DFT results

HISS+SOC predicts that CuIr$_7$ (Fm-3m, cubic) has a theoretical energy gap of 0.00 eV.

r2SCANh predicts that C$_9$H$_5$N (P-1, triclinic) (biaxially strained by -0.75% in the (001) plane) has a theoretical energy gap of 3.61 eV.

WC gives Au$_2$In$_2$Bi (P3m1, trigonal) a theoretical energy gap of 0.00 eV.

evGW0@r2SCAN predicts that TiSn$_2$SSe$_5$ (P3m1, trigonal) has a theoretical energy gap of 1.19 eV.

GGA-PBEsol gives HgCd$_4$Se$_5$ (I-4, tetragonal) a theoretical energy gap of 0.16 eV.

HSE06 hybrid DFT predicts that Pb$_2$S$_3$ (P2$_1$/c, monoclinic) has a theoretical energy gap of 0.69 eV.

PBEsol+DMFT gives TiRuCoAl (Pmmm, orthorhombic) a theoretical energy gap of 0.00 eV.

HSEsol gives NaAgTlAlS$_4$ (I-4, tetragonal) a theoretical energy gap of 2.12 eV.

DD-PBE0 gives LaYO$_3$ (R-3, rhombohedral) (biaxially strained by +1.5% in the (11-20) plane) a theoretical energy gap of 6.23 eV.

HSE06 hybrid DFT gives YNi$_2$Ga (P6$_3$/mmc, hexagonal) (biaxially strained by -4.5% in the (0001) plane) a theoretical energy gap of 0.00 eV.

HSE06 hybrid DFT predicts that LaZn$_5$ (F-43m, cubic) has a theoretical energy gap of 0.00 eV.

HSE03 predicts that FeAu$_2$In (Pmmm, orthorhombic) (+1.5% strain applied along the [100] axis) (remark: doubtful: it relaxed to a cell whose proportions differ from the given one's by over 8%) has a theoretical energy gap of 0.00 eV.

HISS predicts that Ag$_5$Au$_2$ (I4/mmm, tetragonal) (biaxially strained by +2% in the (100) plane) has a theoretical energy gap of 0.00 eV.

GGA-PBEsol predicts that Co$_4$FePtNi$_{12}$ (P-1, triclinic) has a theoretical energy gap of 0.00 eV.

In experiments on CaSiN2 (orthorhombic, Pbca), the optical gap is 4.16 eV (approximate value, diffuse reflection spectrum). r2SCANh predicts that CaSiN$_2$ (P4/nmm, tetragonal) has a theoretical energy gap of 1.66 eV.

r2SCAN meta-GGA predicts that Nb$_6$AlIn (Pm-3, cubic) has a theoretical energy gap of 0.00 eV.

GLLB-SC predicts that NOClF$_4$ (I4cm, tetragonal) (at a pressure of 2 GPa) has a theoretical energy gap of 3.94 eV.

WC gives SnPbGe$_3$Si (Cc, monoclinic) a theoretical energy gap of 0.00 eV.

HSE06 hybrid DFT predicts that Ba$_3$As$_2$O$_8$ (R-3m, rhombohedral) (at the lattice parameters of Ba$_3$Nb$_2$O$_8$) has a theoretical energy gap of 5.74 eV.

GGA-PBEsol gives CaTiNb$_2$O$_8$ (I-4m2, tetragonal) (at the lattice parameters of CaZrNb$_2$O$_8$) a theoretical energy gap of 1.72 eV.

r2SCAN meta-GGA predicts that MgHgZnS$_3$ (P3m1, trigonal) has a theoretical energy gap of 1.21 eV.

HSE06 hybrid DFT predicts that CaLu$_2$O$_4$ (Fd-3m, cubic) has a theoretical energy gap of 5.41 eV.

r2SCAN meta-GGA gives Cd5S4Se (I4/m) (-2% uniaxial strain along [001]) a theoretical energy gap of 0.43 eV.

GLLB-SC predicts that RbKCl$_2$F$_{12}$ (R-3, rhombohedral) has a theoretical energy gap of 5.29 eV.

mBJ predicts that TiSiC$_2$ (P6$_3$mc, hexagonal) (+0.75% strain applied along the [11-20] axis) has a theoretical energy gap of 1.75 eV.

DFT-LDA predicts that Sn$_3$Se$_2$Te (P-3m1, trigonal) (P3m1 before relaxation) has a theoretical energy gap of 0.00 eV.

DFT-LDA gives CaSnS$_2$ (R-3m, rhombohedral) a theoretical energy gap of 1.13 eV.

HSE12s predicts that Rh$_7$Zn (Fm-3m, cubic) has a theoretical energy gap of 0.00 eV.

PBEsol+DMFT predicts that Pt4TiSSe9 (P3m1) has a theoretical energy gap of 0.00 eV.

PBE0@PBE predicts that AgBi$_2$S$_3$Cl (P2$_1$/m, monoclinic) (ε$_{biax}$ = +2% in the (001) plane, all other strains zero) has a theoretical energy gap of 1.96 eV.

Measurements on unstrained Se (hexagonal, P3121) find a band gap of 1.74 eV (300 K). TASK predicts that Se (C222$_1$, orthorhombic) (+1% strain applied along the [100] axis) has a theoretical energy gap of 1.49 eV.

HSE06 hybrid DFT predicts that InAl$_4$P$_4$As (R3m, rhombohedral) has a theoretical energy gap of 1.93 eV.